{"formula": "reaction of adsorbed H2O with adsorbed Cl to give adsorbed HCl and adsorbed OH on Mo(110) pre-covered with 5.3 Cl atoms per nm²", "case": "simulation cell of 1.12 nm² in the surface plane", "xc": "harmonic transition-state theory on optB88-vdW//rev-vdW-DF2", "remark": "the same calculation in rev-vdW-DF2 missed its lab check on clean surfaces' barriers; the layer rearranges into a higher form than its reference, and a lower one may exist; the saddle has no imaginary mode on a rigid slab", "log10 of the forward rate constant in s⁻¹ (200 °C, per site at unit coverages)": 3.3, "log10 of the forward rate constant in s⁻¹ (300 °C, per site at unit coverages)": 5.0, "log10 of the forward rate constant in s⁻¹ (400 °C, per site at unit coverages)": 6.2}
{"formula": "GaN:Mg,Ti (16.7 and 16.7 cat%, respectively), layered hexagonal structure with the layers fixed flat", "case": "εxx = εyy = -2% referred to the wurtzite phase's (0001) plane, one SQS realization, Ga32Mg8Ti8N48", "xc": "r2SCAN+rVV10", "mean Bader charge of Ga [e]": 1.68, "mean Bader charge of Mg [e]": 1.70, "mean Bader charge of Ti [e]": 2.04, "mean Bader charge of N [e]": -1.74}
{"formula": "S at the Σ5 (310)[001] symmetric tilt grain boundary in bcc W", "case": "1.26 solute atoms per nm²", "xc": "PBEsol", "remark": "the same calculation in r2SCAN missed its lab check", "segregation energy from its most stable site in bulk W (negative if bound) (most stable site) [eV]": -2.76}
{"formula": "abstraction reaction InCl3 + GeH3 → InCl2 + GeH3Cl in the gas phase", "xc": "transition-state theory with Eckart tunneling on r2SCAN-D4//ωB97X-D3(BJ)", "remark": "overstated, as the saddle lies below the reactants", "log10 of the rate constant in cm³ molecule⁻¹ s⁻¹ (100 °C, high-pressure limit)": -10.8, "log10 of the rate constant in cm³ molecule⁻¹ s⁻¹ (200 °C, high-pressure limit)": -11.3, "log10 of the rate constant in cm³ molecule⁻¹ s⁻¹ (300 °C, high-pressure limit)": -11.6, "log10 of the rate constant in cm³ molecule⁻¹ s⁻¹ (400 °C, high-pressure limit)": -11.8}
{"formula": "divanadium nitride (V2N)", "sg": "P-31m, No. 162", "case": "Si impurity, Δμi ≤ 0 and vacancy E_f ≥ 0 as the only bounds on the rich limits, no limits from other compounds", "xc": "RPBE on r2SCAN geometries", "remark": "the same calculation in r2SCAN missed its lab check", "equilibrium activation energy of diffusion by V vacancies, from its most stable site (V-rich) [eV]": 4.71, "equilibrium activation energy of diffusion by V vacancies, from its most stable site (N-rich) [eV]": 3.20}
{"formula": "α-cristobalite SiO2(101) with 4.9 NH2 per nm²", "case": "band of the wag of NH2 bonded to Hf and Si (the higher in wavenumber of 2 such; one mode per cell) at the reacting site after the step N-H* + HfCl4 → N-HfCl3* + HCl, 1.6 nm² cell", "xc": "rev-vdW-DF2", "remark": "not checked against measurements; one of several forms of this termination; the product may have lower forms", "infrared intensity (per cell, field normal to the surface) [km/mol]": 27}
{"formula": "O-covered Ta(110) at a coverage of 19.6 O atoms/nm², starting from the clean surface", "case": "removal of one surface atom as Ta(g), lateral cell area of 0.92 nm²", "xc": "r2SCAN+rVV10", "remark": "not checked against measurements; a rebuilt layer, which a real surface needn't reach; an upper bound", "removal energy (at the easiest site found, with any ligands taken from the surface) [eV]": 8.81}
{"formula": "alpha-alumina", "sg": "R-3c, No. 167", "case": "Mg_Al–Zr_Al, most stable configuration of each charge state", "xc": "HSEsol", "remark": "the supercell may bias an open shell's anisotropy; not checked against measurements", "lowest principal value of the elastic dipole (positive if it expands the crystal) (charge -1, Fermi level at the valence band top) [eV]": 18.1, "middle principal value of the elastic dipole (positive if it expands the crystal) (charge -1, Fermi level at the valence band top) [eV]": 30.3, "highest principal value of the elastic dipole (positive if it expands the crystal) (charge -1, Fermi level at the valence band top) [eV]": 32.9}
{"formula": "otherwise H-covered Ge(001)-2×1", "case": "band of the scissor of BH2 bonded to two Ge (one mode per cell) at the reacting site after the step B2H6(g) → BH3* + BH3(g) (at the two atoms of one dimer (bare Ge and bare Ge)), 2.6 nm² cell", "xc": "PBEsol", "remark": "not checked against measurements; the product may have lower forms; rough, from few k-points", "infrared intensity (per cell, summed over both in-plane directions) [km/mol]": 0.9}
{"formula": "triniobium aluminide (Nb3Al)", "sg": "Pm-3n, No. 223", "case": "free-standing wire, 0.77 nm across and running along [111],, 24-atom Al6Nb18 repeat unit", "xc": "r²SCAN", "remark": "magnetic here, unlike the bulk, perhaps spuriously; functionals differ widely on its moments", "largest atomic magnetic moment [μB]": 0.36, "lowest atomic magnetic moment (negative if opposed to the largest) [μB]": -0.11, "net sum of the atomic magnetic moments (per 24-atom cell) [μB]": 2.51}
{"formula": "tungsten disilicide (WSi2)", "sg": "I4/mmm, No. 139", "case": "Y_W defect, Δμi ≤ 0 and vacancy E_f ≥ 0 as the only bounds on the rich limits, no limits from other compounds", "xc": "optB86b-vdW on r2SCAN geometries", "remark": "not checked against measurements; may not be converged with the cell's size", "solution energy (W-rich, Y from bulk Y) [eV]": 2.34, "solution energy (Si-rich, Y from bulk Y) [eV]": 1.42}
{"formula": "pristine AlN (10-10) facet", "case": "surface N atom (bonded to 3 Al, and to Ge of the adsorbate; level with the adsorbate-free surface's top heavy atom) beside reacted GeH4 (split into GeH3 (on N) and H (on Al)), adsorbed at an areal density of 1.08/nm²", "xc": "r2SCAN ΔSCF on r2SCAN+rVV10 geometries", "remark": "its lab check passed, but had no case like this; other products may be lower", "core-level N 1s binding energy (from the vacuum level of the adsorbate-free surface, calibrated to one measured line) [eV]": 402.04, "core-level N 1s binding-energy shift (relative to the substrate's own line) [eV]": 0.93, "initial-state part of the N 1s shift (relative to the substrate's own line) [eV]": 0.78, "final-state (screening) part of the N 1s shift (relative to the substrate's own line) [eV]": 0.15}
{"formula": "amorphous InGaZnO4 with a surface OH density of 6.9 nm⁻²", "case": "C atom (in C6H16N2Zr; bonded to 3 H and N; one of 2 alike) of the adsorbed product of the step O-H* + O-Zr(NEtMe)3* → (O)2Zr(NEtMe)2* + HNEtMe (earlier: Zr(NEtMe)4 binds at O-H and loses NEtMe as HNEtMe), adsorbed at an areal density of 0.86/nm²", "xc": "r2SCAN+rVV10", "remark": "one small patch, and a learned potential made the glass; the surface is metastable, as it has a lower form; the product may have lower forms", "shortest bond length C-H [Å]": 1.10, "longest bond length C-H [Å]": 1.11, "bond length C-N [Å]": 1.45, "height above the adsorbate-free surface's top heavy atom [Å]": 0.2}
{"formula": "scandium monosilicide (ScSi)", "sg": "Cmcm, No. 63", "case": "C_i–Va_Sc", "xc": "r²SCAN", "remark": "only metastable, as the same atoms are lower as a pair; another form has nearly the same energy", "relaxation volume (192-site supercell) [Å³]": 1.6, "distance from the defect atom to the nearest Si atom [Å]": 1.96, "distance from the C defect atom to the center of the vacant site [Å]": 2.05, "Bader charge of the C defect atom [e]": -2.19}
{"formula": "borophosphosilicate glass with three B and two P to 14 Si (modelled as Si28B6P4O75)", "case": "reaction Si-O + HCl → Si-Cl + H-O of one molecule with one Si-O bond, at one 1.61 Å bond picked for a low transition state, with the attacked Si bonded to 4 O, and the leaving O to 2 Si at an angle of 140° to the bond", "xc": "PBE0-D3(BJ) on r2SCAN+rVV10 geometries", "remark": "the same calculation in r2SCAN+rVV10 missed its lab check on reaction energies; the glass is a bond-switching model; the attacked bond doesn't fully break", "reaction energy (from the free gas and the empty glass, negative if favourable) [eV]": 0.60}
{"formula": "P63mc GaN containing 1.2×10²¹ cm⁻³ of Sb_N substitutional defects (2.78% of N sites)", "case": "neutral dopants arranged periodically, fixed undoped r2SCAN cell, without spin-orbit interaction", "xc": "HSE06 on r2SCAN geometries", "remark": "not checked against measurements", "calculated mean energy of the lowest impurity band in the gap (above the valence band edge) [eV]": 0.59, "calculated bottom of the lowest impurity band in the gap (above the valence band edge) [eV]": 0.54, "calculated top of the lowest impurity band in the gap (above the valence band edge) [eV]": 0.81, "filling of the lowest impurity band in the gap [%]": 100, "share on Sb of the lowest impurity band in the gap [%]": 42, "share on Sb's neighbors of the lowest impurity band in the gap [%]": 20}
{"formula": "ZrO2 in the polar orthorhombic Pca2_1 structure with Sr replacing 3.12% of the cations and O vacancies on 1.56% (compensating) and 3.12% (uncompensated) of the O sites", "case": "cell and ions relaxed to zero stress, single Zr31SrO61 SQS cell, single-domain state, 1 along the long axis, 3 along P measured from the fluorite phase", "xc": "r²SCAN", "remark": "not checked against measurements", "piezoelectric constant d33 [pm/V]": -2.9, "piezoelectric constant d31 [pm/V]": -2.0, "piezoelectric constant d32 [pm/V]": -3.1, "piezoelectric constant d15 [pm/V]": -2.9, "piezoelectric constant d24 [pm/V]": 8.4, "piezoelectric constant d33,f of a clamped film (along c) [pm/V]": -4.59}
{"formula": "amorphous In-Ga-Zn-O (In:Ga:Zn = 1:3:2)", "case": "O atom (bonded to 2 In and 1 Ga; 3.99 Å from the defect) at interstitial H (charge -1; as H on metal; nearest metals In at 1.9 Å, Ga at 1.9 Å, Zn at 2.0 Å, Ga at 3.1 Å and Ga at 3.3 Å)", "xc": "r²SCAN", "remark": "such values missed their lab check; a learned potential made the glass; usually not the lowest form at this charge", "quadrupole coupling C_Q of ¹⁷O [MHz]": 5.84, "field-gradient asymmetry η": 0.17}
{"formula": "amorphous In-Ga-Zn-O (In:Ga:Zn = 1:2:1)", "case": "O atom (bonded to 1 In and 2 Ga at 1.86 to 2.18 Å), defect-free quenched configuration #5", "xc": "r²SCAN", "remark": "such values missed their lab check; a learned potential made the glass", "quadrupole coupling C_Q of ¹⁷O [MHz]": 5.55, "field-gradient asymmetry η": 0.25}
{"formula": "amorphous Ga2O3", "case": "O atom (bonded to 3 Ga; 3.63 Å from the defect) at interstitial H (charge -1; as a hydroxyl; nearest metals Ga at 2.5 Å, Ga at 2.5 Å, Ga at 2.8 Å, Ga at 2.9 Å and Ga at 3.1 Å)", "xc": "LAK on r2SCAN geometries", "remark": "such values missed their lab check; a learned potential made the glass; metals trap two of the electrons", "quadrupole coupling C_Q of ¹⁷O [MHz]": 5.30}
{"formula": "monoclinic HfO2", "sg": "P21/c", "case": "Mg on Hf's site next to a vacancy of O, on the O site with 4 Hf neighbours at a mean 2.20 Å, net spin 1 μB at charge -1 and 0 μB at charge -2, in a metastable form at charge -1", "xc": "r²SCAN", "remark": "such energies were too low in their lab check", "vertical emission energy if radiative (electron capture at charge -1) [eV]": 0.09, "vertical photoionization energy (electron release from charge -2) [eV]": 1.96}
{"formula": "oxygen vacancy with incorporated chlorine near the interface between amorphous La2O3 and the amorphous SiO2 beneath it", "case": "z = 1.8 Å into amorphous La2O3, with z = 0 at interface 1", "xc": "HSE06", "remark": "one site in one model; shallow levels aren't counted; includes a wider rearrangement of the stack", "stable charge with the Fermi level at the VBM of amorphous La2O3 [e]": 1, "stable charge with the Fermi level at the CBM of amorphous La2O3 [e]": -1}
{"formula": "H interstitial near where HfO2 meets the (0001) face of GaN", "case": "N-face (000-1) GaN/amorphous HfO2 interface 2, 4.6 Å on the a-HfO2 side, bonded to 1 O in charge state +1, to 3 Hf in charge state -1", "xc": "TASK", "remark": "one site in one model; one charge is only metastable; the H stays a proton, with its electrons on the stack's own atoms; not converged with the cell's size; the same calculation in HSE06 missed its lab check", "transition level above valence band of GaN (+1/0) [eV]": 3.65}
{"formula": "monoclinic zirconia", "case": "La_Zr–Ti_Zr, charge -2, spin 1/2, about C1 symmetry, nucleus: La with 7 O at 2.27 to 2.48 Å, part of the defect, 3.8 Å from the atom with the most spin", "xc": "DD-PBE0 on HSE06 geometries", "net spin on the atom (in its Voronoi cell) [electrons]": 0.002}